At the r2SCAN+rVV10 level, polar orthorhombic (Pca21) HfO2 with Ce on 12.5% of the cation sites, with the dopants filling adjacent cation planes in turn, normal to the polar phase's c axis (stress-free, Hf28Ce4O64 cell) shows an effective coordination number of Ce of 6.8, a mean bond distance of Ce to its bonded neighbours of 2.264 Å, an effective coordination number of Hf of 6.8, a mean bond distance of Hf to its bonded neighbours of 2.136 Å, an effective coordination number of O of 3.4 and a mean bond distance of O to its bonded neighbours of 2.147 Å.
At the r2SCAN+rVV10 level, Ce-substituted HfO2 (monoclinic, P21/c) with a Ce cation fraction of 6.25% (lattice-matched to the polar phase's (111) plane under 0% biaxial strain, own minimum-energy orientation, cation disorder from a single Hf30Ce2O64 SQS) (remark: the monoclinic phase is strongly distorted) shows an effective coordination number of Ce of 6.3, a mean bond distance of Ce to its bonded neighbours of 2.255 Å, an effective coordination number of Hf of 6.2, a mean bond distance of Hf to its bonded neighbours of 2.114 Å, an effective coordination number of O of 3.2 and a mean bond distance of O to its bonded neighbours of 2.123 Å.
At the r2SCAN+rVV10 level, Ce-substituted ZrO2 (monoclinic, P21/c) with a Ce cation fraction of 6.25% (lattice-matched to the polar phase's (001) plane under -3% biaxial strain, own minimum-energy orientation, cation disorder from a single Zr30Ce2O64 SQS) (remark: the monoclinic phase is strongly distorted) shows an effective coordination number of Ce of 6.5, a mean bond distance of Ce to its bonded neighbours of 2.230 Å, an effective coordination number of Zr of 6.5, a mean bond distance of Zr to its bonded neighbours of 2.117 Å, an effective coordination number of O of 3.3 and a mean bond distance of O to its bonded neighbours of 2.125 Å.
According to r2SCAN+rVV10, antipolar orthorhombic (Pbca) ZrO2 with Ce on 12.5% of the cation sites, with the dopants filling adjacent cation planes in turn, normal to the polar phase's a axis (σ = 0, Zr28Ce4O64 supercell) has an effective coordination number of Ce of 6.8, a mean bond distance of Ce to its bonded neighbours of 2.269 Å, an effective coordination number of Zr of 6.8, a mean bond distance of Zr to its bonded neighbours of 2.155 Å, an effective coordination number of O of 3.4 and a mean bond distance of O to its bonded neighbours of 2.163 Å.